DFT results

When Ta2Si4C3Ge3 [P3m1] is calculated with rev-vdW-DF2, the density of states within about 0.4 eV of the Fermi level is 0.432 states/eV per atom.

When Rb3Cs3O2Br2 [Fmmm, orthorhombic] (under biaxial strain of +3% in the (001) plane) is calculated with SevenNet-l3i5 (machine-learned potential), the volume is 39.5 Å³/atom.

We ran PBE+U on Li2BiNbO6 [R-3] and found that its mean electron effective mass is 0.97 m_e.

When ordered In0.875Ga0.125As [Pm, monoclinic] is calculated with MACE-MPA-0 (machine-learned potential), the volume is 29.0 Å³/atom.

We ran MACE-MPA-0 (machine-learned potential) on NaLaTi2O6 [Imm2] and found that its lowest optical phonon at the zone centre (negative if imaginary) is -99.38 cm⁻¹.

We ran DFT (PBE) on a two-dimensional structure of VWSe4 and found that its density of states within about 0.2 eV of the Fermi level is 0.421 states/eV per atom, its spin polarisation near the Fermi level is -16.24 % and its largest spin moment on one atom is 0.631 μB.

When Al3CuAg [P2/m, monoclinic] (uniaxial [100] strain of +0.5%) is calculated with PET-OMat-S (machine-learned potential), the volume is 16.6 Å³/atom.

We ran DFT (r2SCAN) on ZrGeO4 [P321, trigonal] (under 0.5 GPa pressure) and found that its lattice constant a is 5.360 Å, its lattice constant c is 10.22 Å, its density is 2.976 g/cm³, its mean distance to the nearest neighbour is 1.826 Å and its mean distance from the Zr site to its 4 nearest neighbours is 1.953 Å.